pristine (111) facet of Cu, ordered monolayer of the sulfonic acid C18H38O3S (R-SO3H → RSO3* + ½ H2, R = octadecyl), 3.64 molecules per nm², 1 per cell / rev-vdW-DF2 (remark: this kind of calculation missed its lab check; such changes were mostly too negative) / work function difference (coated minus uncoated) 0.02 eV
bare W(110), ordered monolayer of the phosphonic acid C12H27O3P (R-PO(OH)2 → RPO3H* + ½ H2, R = dodecyl), 4.04 molecules per nm², 2 per cell / rev-vdW-DF2 (remark: this kind of calculation missed its lab check; such changes were mostly too negative) / work function difference (coated minus uncoated) -2.87 eV
pristine (-111) facet of monoclinic-phase HfO2, ordered monolayer of the alcohol C4H10O (R-OH → RO* + H*, R = butyl, H* on a surface anion), 4.58 molecules per nm², 2 per cell / BEEF-vdW on rev-vdW-DF2 geometries (remark: this kind of calculation missed its lab check; such changes were mostly too negative; protons moved, so the layer isn't quite the equation's product) / work function shift ΔΦ on coating (vacuum-level step, excluding band bending) -1.47 eV
hydroxylated α-Al2O3(0001), with 15.3 bridging OH per nm², ordered monolayer of the aminosilane C12H29NSi (O-H* + R-SiMe2(NMe2) → O-SiMe2R* + HNMe2, R = octyl), 3.41 molecules per nm², 2 per cell / rev-vdW-DF2 (remark: this kind of calculation missed its lab check; such changes were mostly too negative) / work function shift ΔΦ on coating (vacuum-level step, excluding band bending) 0.49 eV
bare (100) surface of TiN, ordered monolayer of the thiol C12H26S (R-SH → RS* + ½ H2, R = dodecyl), 3.74 molecules per nm², 1 per cell / optB88-vdW on rev-vdW-DF2 geometries (remark: this kind of calculation missed its lab check; such changes were mostly too negative; noisy by about 0.05 eV) / work function difference (coated minus uncoated) 0.92 eV
bare rutile TiO2(110), ordered monolayer of the phosphonic acid C8H19O3P (R-PO(OH)2 → RPO3H* + H*, R = octyl, H* on a surface anion), 3.49 molecules per nm², 2 per cell / BEEF-vdW on rev-vdW-DF2 geometries (remark: this kind of calculation missed its lab check; sensitive to the slab's thickness; such changes were mostly too negative; protons moved, so the layer isn't quite the equation's product) / work function shift ΔΦ on coating (vacuum-level step, excluding band bending) -1.42 eV
pristine (110) facet of Mo, ordered monolayer of the alkyne C14H26 (R-C≡CH → RCC* + ½ H2, R = dodecyl), 4.09 molecules per nm², 2 per cell / rev-vdW-DF2 (remark: this kind of calculation missed its lab check; such changes were mostly too negative) / work function difference (coated minus uncoated) -0.86 eV
pristine (0001) facet of Ru, ordered monolayer of the alcohol C4H10O (R-OH → RO* + ½ H2, R = butyl), 3.97 molecules per nm², 1 per cell / rev-vdW-DF2 (remark: this kind of calculation missed its lab check; such changes were mostly too negative) / work function difference (coated minus uncoated) -1.96 eV
bare (10-10) surface of GaN, ordered monolayer of the thiol C12H26S (R-SH → RS* + H*, R = dodecyl, H* on a surface anion), 4.06 molecules per nm², 2 per cell / rev-vdW-DF2 (remark: this kind of calculation missed its lab check; such changes were mostly too negative) / work function shift ΔΦ on coating (vacuum-level step, excluding band bending) -0.87 eV
bare (111) surface of Cu2O, ordered monolayer of the alcohol C10H5F17O (R-OH → RO* + H*, R = 1H,1H,2H,2H-perfluorodecyl, H* on a surface anion), 1.61 molecules per nm², 1 per cell / optB88-vdW on rev-vdW-DF2 geometries (remark: this kind of calculation missed its lab check; such changes were mostly too negative; a non-stoichiometric surface may be more stable; protons moved, so the layer isn't quite the equation's product; includes a rearrangement of the surface; the reference surface relaxed to a lower form) / work function shift ΔΦ on coating (vacuum-level step, excluding band bending) -1.04 eV
Si(111), with one H on each top Si atom, ordered monolayer of the alkyne C12H5F17 (Si-H* + R-C≡CH → Si-CH=CHR*, R = 1H,1H,2H,2H-perfluorodecyl), 3.13 molecules per nm², 2 per cell / optB88-vdW on rev-vdW-DF2 geometries (remark: this kind of calculation missed its lab check; such changes were mostly too negative) / work function shift ΔΦ on coating (vacuum-level step, excluding band bending) 0.96 eV
bare Ta(110), ordered monolayer of the carboxylic acid C13H26O2 (R-COOH → RCOO* + ½ H2, R = dodecyl), 3.72 molecules per nm², 2 per cell / BEEF-vdW on rev-vdW-DF2 geometries (remark: this kind of calculation missed its lab check; such changes were mostly too negative; a carboxylate has bent over, and binds through its carbon too) / work function difference (coated minus uncoated) -1.28 eV
OH-terminated α-cristobalite SiO2(101) (single silanols, 4.9 nm⁻²), ordered monolayer of the silanetriol C12H12O3Si (O-H* + R-Si(OH)3 → O-Si(OH)2R* + H2O, R = biphenyl-4-yl), 4.9 molecules per nm², 2 per cell / BEEF-vdW on rev-vdW-DF2 geometries (remark: this kind of calculation missed its lab check; such changes were mostly too negative; the silanes aren't cross-linked; includes a rearrangement of the surface) / work function shift ΔΦ on coating (vacuum-level step, excluding band bending) -0.71 eV
4H-SiC(0001), with one OH on each top Si atom, ordered monolayer of the aminosilane C22H49NSi (O-H* + R-SiMe2(NMe2) → O-SiMe2R* + HNMe2, R = octadecyl), 2.44 molecules per nm², 1 per cell / optB88-vdW on rev-vdW-DF2 geometries (remark: this kind of calculation missed its lab check; on the hexagonally stacked one of this polytype's two terraces; such changes were mostly too negative) / work function shift ΔΦ on coating (vacuum-level step, excluding band bending) -0.18 eV
pristine (0001) facet of Co, ordered monolayer of the sulfonic acid C12H26O3S (R-SO3H → RSO3* + ½ H2, R = dodecyl), 3.81 molecules per nm², 1 per cell / r2SCAN+rVV10 on rev-vdW-DF2 geometries (remark: this kind of calculation missed its lab check; such changes were mostly too negative) / work function difference (coated minus uncoated) -0.58 eV
pristine (111) facet of Pt, ordered monolayer of the thiol C12H26S (R-SH → RS* + ½ H2, R = dodecyl), 4.28 molecules per nm², 2 per cell / optB88-vdW on rev-vdW-DF2 geometries (remark: this kind of calculation missed its lab check; such changes were mostly too negative; noisy by about 0.05 eV) / work function difference (coated minus uncoated) -2.17 eV